Computed values

Formula, Space group, Case, Functional, Remark, Result
Si2 Zr1, No. 63, "W substitutional on Zr, rich limits set by the pure elements or spontaneous vacancies, ignoring other compounds", PBEsol on r²SCAN geometries, not checked against measurements, "solution energy (Zr-rich, W from bulk W) 2.74 eV; solution energy (Si-rich, W from bulk W) 0.46 eV"
4H-SiC, -, "O–vacancy complex (Oᵢ–V_Si), on the hexagonal site of Si, net spin 0 μB at charge 0 and 1 μB at charge -1", HSE06, "the same atoms are lower as another defect; the spin is unsure; may be a broken-symmetry spin state; other motions may carry the capture; such barriers missed their lab check, and real ones can be far lower", Marcus capture barrier (electron capture at charge 0) 0.22 eV
cubic Sc₂O₃, -, "Mg substitutional on Sc, on the Sc site with 6 O neighbours at a mean 2.12 Å, net spin 1 μB at charge 0 and 0 μB at charge -1, in a metastable form at charge -1", DD-r²SCAN, the same atoms are lower as another defect; from an extrapolated curve; such values missed their lab check, "relaxation energy (charge 0, from the geometry of charge -1) 1.24 eV; Huang Rhys factor (charge 0, from the geometry of charge -1) 26"
Mg1 O1, -, "vanadium substitutional on Mg, charge +2, spin 1/2, about D4h symmetry, nucleus: O with 6 Mg at 2.06 to 2.12 Å, 4.68 Å from the atom with the most spin, mean of 8 alike", HSE06, -, isotropic ¹⁷O hyperfine coupling a -0.23 MHz; axial ¹⁷O hyperfine coupling b (A∥ = a + 2b) -0.18 MHz; quadrupole coupling eQVzz/h of ¹⁷O -0.18 MHz; field-gradient asymmetry η 0.41; net spin on the atom (in its Voronoi cell) 0.000 electrons
"GaP:Cd (F-43m, N_Cd = 7.7×10²⁰ cm⁻³, 3.12% of Ga sites)", -, "periodic array of neutral dopants, at the undoped r2SCAN lattice, no spin-orbit coupling", TASK on r²SCAN geometries, the same calculation in HSE06 missed its lab check, theoretical change in the band gap on doping (between the host-like band edges) -0.075 eV
B1 N1, No. 216, "H–vacancy complex (Hᵢ–V_B), charge -1, spin 1/2, about Cs symmetry", DD-PBE0 on HSE06 geometries, -, net spin on all the B atoms -0.01 electrons; net spin on all the H atoms 0.01 electrons; net spin on all the N atoms 1.00 electrons
gaseous RhCp(CO)(NMe3), -, name: carbonyl(cyclopentadienyl)(trimethylamine)rhodium, G0W0@ωB97X-D3(BJ)//ωB97X-D3(BJ), not checked against measurements, "binding energy of occupied level 7 (counted from the highest, with levels of like energy grouped) 11.1 eV; binding energy of occupied level 8 (counted from the highest, with levels of like energy grouped) 12.8 eV; binding energy of occupied level 9 (counted from the highest, with levels of like energy grouped) 13.3 eV; binding energy of occupied level 10 (counted from the highest, with levels of like energy grouped) 13.4 eV; binding energy of occupied level 11 (counted from the highest, with levels of like energy grouped) 13.7 eV; binding energy of occupied level 12 (counted from the highest, with levels of like energy grouped) 13.8 eV"
"bare, unpassivated (001) surface of the C54 polymorph of TiSi₂", -, "O atom (bonded to Si and Ti of the surface) of reacted SO2 (split into 2 × O (on Si and Ti) and S (on Si and Ti)), coverage 0.64 per nm²", r²SCAN ΔSCF on r²SCAN+rVV10 geometries, "not checked against measurements; the thin slab distorts; the surface is metastable, as it has a lower form; other products may be lower", "core-level O 1s binding-energy shift (relative to O bonded to S in gaseous SO2, after adding the adsorbate-free surface's work function) -6.21 eV; initial-state part of the O 1s shift (relative to O bonded to S in gaseous SO2, after adding the adsorbate-free surface's work function) -2.17 eV; final-state (screening) part of the O 1s shift (relative to O bonded to S in gaseous SO2, after adding the adsorbate-free surface's work function) -4.04 eV"
TaN, P-6m2, "dissolved Mg, rich limits set by the pure elements or spontaneous vacancies, ignoring other compounds", PBEsol on r²SCAN geometries, not checked against measurements, "equilibrium activation energy of diffusion as an interstitial, from its most stable site (Ta-rich) 10.63 eV; equilibrium activation energy of diffusion as an interstitial, from its most stable site (N-rich) 13.30 eV"
adsorbate-free (100) surface of Si₀.₅Ge₀.₅ with p(2×2)-ordered tilted dimers, -, "F atom (bonded to Si of the surface; F-surface Si 1.60 Å; one of 2 alike) of reacted ClF3 (split into Cl (on Ge) and 3 × F (on Si)), coverage 0.82 per nm²", HSE06 ΔSCF on r²SCAN+rVV10 geometries, not checked against measurements; one random arrangement of the alloy; other products may be lower, "core-level F 1s binding-energy shift (relative to F bonded to Cl in gaseous ClF3, a mean over 3 such atoms) -2.92 eV"
an interstitial O2 molecule in amorphous Ga-Zn oxide (Ga:Zn = 5:1), -, "at a site beside a void where it rests at charge 0 as a triplet O2 molecule, with O bonded to no metal, and O bonded to no metal", HSE06 (relaxed in HSE06), "a learned potential made the glass; not checked against measurements, and a related check on crystals missed; one site in one model", effective correlation energy U -0.29 eV
reaction IrCp(CO)2* + O* → Ir(CO)2* + cyclo[CH(O)CHCHCHCH]* on Ir(111), -, -, harmonic transition-state theory on optB88-vdW//rev-vdW-DF2, "the same calculation in rev-vdW-DF2 missed its lab check on barriers; an adsorbate's ring lies on the surface, and has nearly left its metal; the saddle is only one stage's, and another may be higher; DFT didn't follow the whole path", "log10 of the forward rate constant in s⁻¹ (200 °C, per site at unit coverages) -1.0; log10 of the forward rate constant in s⁻¹ (300 °C, per site at unit coverages) 1.5; log10 of the forward rate constant in s⁻¹ (400 °C, per site at unit coverages) 3.4"
amorphous indium gallium zinc oxide with an atomic ratio of In:Ga:Zn = 4:1:1, -, "O atom (bonded to 3 In and 1 Zn at 1.93 to 2.29 Å), defect-free, quenched sample 6", HSE06 on r²SCAN geometries, such values missed their lab check; a learned potential made the glass, quadrupole coupling C_Q of ¹⁷O -2.35 MHz
"initially bare β-Si3N4(10-10), after adsorbing 6.0 H per nm²", -, 1.32 nm² cell, r²SCAN+rVV10, "a rebuilt layer, which a real surface needn't reach", mean Bader charge (added H bonded to 1 Si) -0.71 e; mean H-Si bond length (added H bonded to 1 Si) 1.480 Å
As vacancy in the interfacial region between HfO₂ and the In-terminated InAs(001) substrate, -, "1.9 Å into the InAs from interface 1, the upper cation-terminated (001) face of InAs against HfO2, at a site bonded to 4 In", r2SCAN, one site in one model; includes a wider rearrangement of the stack; not converged with the cell's size; the same calculation in HSE06 missed its lab check, effective correlation energy U (charge 0) -0.20 eV; effective correlation energy U (charge -1) 0.61 eV; effective correlation energy U (charge -2) -0.24 eV; effective correlation energy U (charge -3) 0.88 eV
clean InAs(001)-(2×4)β2, -, "reaction H2S(g) → SH* + H* (dissociative adsorption; SH goes to the In atom and H to the As atom) at a threefold atom at the trench's edge and the dimer atom that it bears (bare In and bare As), 2.96 nm² cell", r²SCAN+rVV10, -, S-In distance at the transition state (a bond that the reaction forms) 2.61 Å; H-As distance at the transition state (a bond that the reaction forms) 1.74 Å; S-H distance at the transition state (a bond that the reaction breaks) 1.80 Å; lower bound on the transition state's imaginary frequency 728 cm-1